Calculated properties

When hcp Zr (no spin) is calculated with r2SCAN, the enthalpy of formation is 0.01 eV/atom. We ran r2SCAN on rhombohedral Ir3NiFe6 [R3m] and found that its maximum on-site magnetic moment is 3.26 μ_B, its saturation magnetisation μ_0M_s is 2.00 T, its magnitude of the spin polarisation P at the Fermi energy is 71 % and its magnetic energy difference ΔE = E_other − EFM (lowest-energy other order) is 29 meV per magnetic atom. When Ba2AlIO6 [Fm-3m] is calculated with r2SCAN, the calculated bandgap is 2.04 eV. We ran r2SCAN on Ti2TaC3 [Pnma] and found that its shear modulus G is 221 GPa and its modulus of elasticity is 529 GPa. We ran r2SCAN on BaLaNb2O7 [Imma] and found that its net magnetization is 0.09 Bohr magnetons per atom. We ran r2SCAN on zinc-blende AgI and found that its electronic dielectric permittivity εel (r2SCAN meta-GGA) is 4.71. In the lab, AgI (F-43m) shows an electronic permittivity of 4.72 (zinc blende). We ran r²SCAN+rVV10 on triclinic Sc2SbS5 [P-1] and found that its volume is 22.5 Å³ per atom. When monoclinic NbCu2BaN3 [Cm] (no spin) is calculated with r2SCAN, the volume is 14.8 Å³ per atom.